First-principles data

GFN1-xTB (tight binding) run on Al3PAs2 [I-4m2] finished: elastic constant C44 = 41.22 GPa, Poisson's ratio (Hill average) = 0.301, Vickers hardness (empirical estimate) = 4.717 GPa, longitudinal speed of sound in a polycrystal = 5.713 km/s, transverse speed of sound in a polycrystal = 3.047 km/s, elastic Debye temperature = 364.3 K
DFT-PBE run on MnKRbF4 [I4mm] finished: hole mass (harmonic mean over directions) = 1.210 m_e, largest spin moment on one atom = 4.463 μB
DFT (LDA) run on thortveitite-type indium disilicate, (100) biaxial strain, ε = +1.5% finished: energy relative to the unstrained cell = 3.572 meV/atom, mean in-plane stress, positive in tension = 3.397 GPa
DFT-PBEsol run on CsCl-type AlPd (remark: doubtful) finished: density of states within about 0.2 eV of the Fermi level = 0.471 states/eV per atom, mean Fermi velocity = 5.858 10⁵ m/s
r2SCAN+rVV10 run on VPbS3 [Pm-3m] finished: density of states within about 0.2 eV of the Fermi level = 0.569 states/eV per atom
MACE-MPA-0 (machine-learned potential) run on Nb4CaSrSn2O12 [I4/mmm] finished: lowest optical phonon at the zone centre (negative if imaginary) = -130.0 cm⁻¹
DFT-PBE run on SnHfSi2O8 [I-4m2] finished: formation energy = -2.56 eV per atom
GLLB-SC run on antifluorite lithium oxide (remark: doubtful) finished: mean electron effective mass = 0.58 electron masses
DFT-PBE run on AlIrPt [P3m1] finished: volume = 14.7 Å³ per atom
WC run on CoAg2Cu [Pmm2] finished: net magnetic moment = 0.40 μB per atom
r2SCAN+rVV10 run on BiSbSe3 [R3m] finished: calculated smallest direct gap = 0.356 eV
revPBE run on Sn2LaKO6 [I-42m] finished: calculated smallest direct gap = 1.467 eV
SevenNet-l3i5 (machine-learned potential) run on AlRuLa2O6 [Fm-3m] finished: formation energy = -2.63 eV per atom
B3LYP run on cadmium diarsenide (CdAs2) [I4122], (001) biaxial strain, ε = +1% finished: calculated smallest direct gap = 1.780 eV
DFT-PBE run on rubidium telluride (Rb2Te) [P63/mmc], pressure: 1.5 GPa finished: hole mass (harmonic mean over directions) = 0.428 m_e
DFT-PBE run on In5P2As3 [Imm2] finished: lattice constant a = 4.311 Å, lattice constant b = 21.56 Å, lattice constant c = 6.088 Å, density = 5.052 g/cm³, mean distance to the nearest neighbour = 2.619 Å, shortest distance from In to its first shell of neighbours = 2.589 Å